First-principles data

| formula | space group | theory | result |
|---|---|---|---|
| Ti2CrB2 | No. 127 | r²SCAN | field gradient Vzz (Ti) -1.82 ×10²¹ V/m²; field gradient's asymmetry (Ti) 0.62; quadrupole coupling size (Ti) 10.9 MHz; highest NQR line (Ti) 2.23 MHz; field gradient Vzz (Cr) 4.40 ×10²¹ V/m²; field gradient's asymmetry (Cr) 0.00 |
| MgAg5Sn | No. 15 | r²SCAN | field gradient Vzz (Mg) 1.81 ×10²¹ V/m²; field gradient's asymmetry (Mg) 0.06; quadrupole coupling size (Mg) 8.71 MHz; highest NQR line (Mg) 2.61 MHz; field gradient Vzz (Sn) 10.6 ×10²¹ V/m²; field gradient's asymmetry (Sn) 0.84 |
| Co3Ni12Rh | No. 123 | r²SCAN | field gradient Vzz (Rh) -1.00 ×10²¹ V/m²; field gradient's asymmetry (Rh) 0.00 |
| Fr2PdPo2 | Immm | r2SCAN+rVV10 | field gradient Vzz (Fr) 18.2 ×10²¹ V/m²; field gradient's asymmetry (Fr) 0.59; field gradient Vzz (Po) -70.4 ×10²¹ V/m²; field gradient's asymmetry (Po) 0.11 |
| NbV6Mo2 | No. 12 | r²SCAN | field gradient Vzz (Nb) -5.04 ×10²¹ V/m²; field gradient's asymmetry (Nb) 0.04; quadrupole coupling size (Nb) 39.0 MHz; highest NQR line (Nb) 6.50 MHz; field gradient Vzz (Mo) -2.29 ×10²¹ V/m²; field gradient's asymmetry (Mo) 0.67 |
| C12H9N2O5PV | No. 11 | r2SCAN+rVV10 | field gradient Vzz (V) 2.48 ×10²¹ V/m²; field gradient's asymmetry (V) 0.50; quadrupole coupling size (V) 3.11 MHz; highest NQR line (V) 0.650 MHz; field gradient Vzz (P) 3.11 ×10²¹ V/m²; field gradient's asymmetry (P) 0.41 |
| YCoIr2Ga4 | No. 166 | r²SCAN | field gradient Vzz (Y) 0.76 ×10²¹ V/m²; field gradient's asymmetry (Y) 0.24; field gradient Vzz (Co) -0.43 ×10²¹ V/m²; field gradient's asymmetry (Co) 0.36; quadrupole coupling size (Co) 4.40 MHz; highest NQR line (Co) 0.930 MHz |
| La5As4Br | No. 87 | r2SCAN+rVV10 | field gradient Vzz (As) -2.74 ×10²¹ V/m²; field gradient's asymmetry (As) 0.12; quadrupole coupling size (As) 20.6 MHz; highest NQR line (As) 10.3 MHz; field gradient Vzz (Br) 1.25 ×10²¹ V/m²; field gradient's asymmetry (Br) 0.00 |
| ScPt | No. 62 | r²SCAN | field gradient Vzz (Sc) 2.39 ×10²¹ V/m²; field gradient's asymmetry (Sc) 0.66; quadrupole coupling size (Sc) 12.7 MHz; highest NQR line (Sc) 2.60 MHz |
| Ca12Zn6Ga | No. 204 | r²SCAN | field gradient Vzz (Ca) 1.37 ×10²¹ V/m²; field gradient's asymmetry (Ca) 0.13; quadrupole coupling size (Ca) 1.35 MHz; highest NQR line (Ca) 0.288 MHz; field gradient Vzz (Zn) 4.07 ×10²¹ V/m²; field gradient's asymmetry (Zn) 0.87 |
| MnCo2GaN | No. 123 | r²SCAN | field gradient Vzz (N) -1.75 ×10²¹ V/m²; field gradient's asymmetry (N) 0.00; quadrupole coupling size (N) 0.865 MHz; highest NQR line (N) 0.649 MHz |
| Sr6RhAu3 | No. 14 | r²SCAN | field gradient Vzz (Rh) 1.04 ×10²¹ V/m²; field gradient's asymmetry (Rh) 0.77 |
| Tl2HgCdF6 | C2/m | r²SCAN | field gradient Vzz (Tl) -3.46 ×10²¹ V/m²; field gradient's asymmetry (Tl) 0.49; field gradient Vzz (Cd) -1.50 ×10²¹ V/m²; field gradient's asymmetry (Cd) 0.33 |
| Mg6In2N | No. 225 | r²SCAN | field gradient Vzz (Mg) -1.82 ×10²¹ V/m²; field gradient's asymmetry (Mg) 0.00; quadrupole coupling size (Mg) 8.73 MHz; highest NQR line (Mg) 2.62 MHz; field gradient Vzz (In) 0.00 ×10²¹ V/m²; field gradient Vzz (N) 0.00 ×10²¹ V/m² |
| NaRa3PdO6 | No. 167 | r²SCAN | field gradient Vzz (O) 11.4 ×10²¹ V/m²; field gradient's asymmetry (O) 0.21; quadrupole coupling size (O) 7.03 MHz; highest NQR line (O) 2.09 MHz |
| ZnPt(CN)4 | No. 132 | r²SCAN | field gradient Vzz (Zn) -0.82 ×10²¹ V/m²; field gradient's asymmetry (Zn) 0.00; quadrupole coupling size (Zn) 2.42 MHz; highest NQR line (Zn) 0.725 MHz; field gradient Vzz (C) -5.46 ×10²¹ V/m²; field gradient's asymmetry (C) 0.04 |
| CoCu2 | No. 63 | r²SCAN | field gradient Vzz (Co) 4.01 ×10²¹ V/m²; field gradient's asymmetry (Co) 0.71; quadrupole coupling size (Co) 40.8 MHz; highest NQR line (Co) 8.27 MHz |
| NiRh2S4 | No. 227 | r²SCAN | field gradient Vzz (Ni) 0.46 ×10²¹ V/m²; field gradient's asymmetry (Ni) 0.00; quadrupole coupling size (Ni) 1.79 MHz; highest NQR line (Ni) 0.895 MHz; field gradient Vzz (Rh) -5.27 ×10²¹ V/m²; field gradient's asymmetry (Rh) 0.00 |
| Ba2CaPt4Ga3 | No. 115 | r²SCAN | field gradient Vzz (Ba) -7.12 ×10²¹ V/m²; field gradient's asymmetry (Ba) 0.35; quadrupole coupling size (Ba) 40.6 MHz; highest NQR line (Ba) 20.7 MHz; field gradient Vzz (Ca) 3.08 ×10²¹ V/m²; field gradient's asymmetry (Ca) 0.00 |
| CoSbP | P21/c | r²SCAN | field gradient Vzz (Co) -3.83 ×10²¹ V/m²; field gradient's asymmetry (Co) 0.59; quadrupole coupling size (Co) 38.9 MHz; highest NQR line (Co) 8.03 MHz; field gradient Vzz (Sb) -9.76 ×10²¹ V/m²; field gradient's asymmetry (Sb) 0.47 |
| K2TlZn2F7 | No. 139 | r²SCAN | field gradient Vzz (Zn) -1.05 ×10²¹ V/m²; field gradient's asymmetry (Zn) 0.00; quadrupole coupling size (Zn) 3.09 MHz; highest NQR line (Zn) 0.926 MHz |
| Zr5SiSb2 | No. 140 | r²SCAN | field gradient Vzz (Si) 4.41 ×10²¹ V/m²; field gradient's asymmetry (Si) 0.00; field gradient Vzz (Sb) 12.1 ×10²¹ V/m²; field gradient's asymmetry (Sb) 0.98; quadrupole coupling size (Sb) 159 MHz; highest NQR line (Sb) 42.1 MHz |
| C14H13NO6 | P-1 | r2SCAN+rVV10 | field gradient Vzz (N) -2.74 ×10²¹ V/m²; field gradient's asymmetry (N) 0.63; quadrupole coupling size (N) 1.35 MHz; highest NQR line (N) 1.23 MHz |
| Pd8AuBi2 | C2/m | r²SCAN | field gradient Vzz (Bi) -14.4 ×10²¹ V/m²; field gradient's asymmetry (Bi) 0.60; quadrupole coupling size (Bi) 147 MHz; highest NQR line (Bi) 23.8 MHz |